{"formula": "orthorhombic Ag2AlZr2", "sg": "Cmmm, No. 65", "xc": "DFT-r2SCAN", "ε1 at 633 nm": -1.9, "ε2 at 633 nm": 22}